Calculated properties

crystal  theory  remark  0 K thermochemical threshold energy [eV]
fragmentation of gaseous Sb(NH₂)₃ into Sb(NH₂)₂ and NH₂⁻ upon electron capture  CCSD(T)//ωB97X-D3(BJ)  not checked against measurements  2.24
the gas-phase ion-pair formation e⁻ + AuCl(CO) → Au(CO)⁺ + Cl⁻ + e⁻  ωB97M-V//ωB97X-D3(BJ)  not checked against measurements  8.41
gas-phase ion-pair formation e⁻ + Cu(NEtMe) → Cu⁻ + NEtMe⁺ (rearranged) + e⁻  PBE0-D3(BJ)//ωB97X-D3(BJ)  not checked against measurements  5.92
dissociative electron ionisation of an isolated SiHClBrI molecule into SiClBrI⁺, atomic hydrogen and 2 outgoing electrons  r2SCAN-D4//ωB97X-D3(BJ)  not checked against measurements  11.12
gas-phase electron-impact dissociative ionization e + GeCl(NH₂)₂ → GeCl(NH₂)⁺ + NH₂ + 2e  PBE0-D3(BJ)//ωB97X-D3(BJ)  not checked against measurements  10.88
gas-phase dissociative ionization e⁻ + Sn(vinyl)4 → Sn(vinyl)3⁺ + C2H3 + 2 e⁻  PBE0-D3(BJ)//ωB97X-D3(BJ)  not checked against measurements  9.30
the gas-phase ion-pair formation e⁻ + ZnCl(OPh) → ZnCl⁻ + OPh⁺ + e⁻  ωB97M-V//ωB97X-D3(BJ)  not checked against measurements  9.28
the gas-phase dissociative electron attachment e⁻ + TeH(NEtMe) → TeH⁻ + NEtMe  ωB97M-V//ωB97X-D3(BJ)  not checked against measurements  -0.38